Compound; Space group; Case; Theory; Remark; Result; expt.
Mg4ZnCdO6; Pm; -1% biaxial strain in the (001) plane; MACE-MPA-0 (machine-learned potential); -; "strain energy per atom 2.056 meV/atom; mean in-plane normal stress in the tension-positive convention -3.220 GPa"; -
zinc-blende SiGe; -; -2% uniaxial strain along [111]; DFT-PBEsol; -; mean atomic volume 21.2 A^3/atom; -
CsKSn2Br6; P4/mmm; -; DFT-PBEsol; doubtful: the gap is so narrow that the bands may be inverted; CBM effective mass 0.07 m_e; -
ZnSnN2; P-4m2; -; PET-OMat-S+D3(BJ) (machine-learned potential); -; energy relative to the R3m ordering -94.14 meV/atom; -
PbZnSe2; R3m; -; HSE06@PBE; -; calculated min. direct gap 1.912 eV; -
SnSi3O8; C2/m; +1% uniaxial strain along [010]; HSE06@PBE; -; calculated min. direct gap 4.918 eV; -
Fe; Fm-3m; -; SevenNet-l3i5 (machine-learned potential); -; K0 123 GPa; Fe (Im-3m): bulk modulus = 169.8 GPa (293 K, soft iron)
Na4Fe3ZnAs4; Pmm2; +0.5% uniaxial strain along [100]; DFT-PBE; -; "maximum first-shell Fe–neighbour separation r_max 2.894 Å; average transverse strain -0.164 %"; -